First-principles data

zirconium tungsten aluminum nitride (Zr2WAlN4) in Cm was studied in PBEsol, where its volume equals 10.9 Å^3/atom.
niobium molybdenum sulfide (Nb3MoS8) in Cm was studied in LDA, where its average DOS within approximately ±0.4 eV of the Fermi level equals 0.519 states/eV per atom.
FH4N Ih ((0001) biaxial strain, ε = -1%) was studied in r2SCAN, where its effective mass of electrons equals 0.63 mₑ.
Within PBEsol, rubidium copper sulfide (RbCu3S2) in C2/m is found to have a ⟨dNN⟩ (Rb site, 17-fold coordination) of 3.570 Å.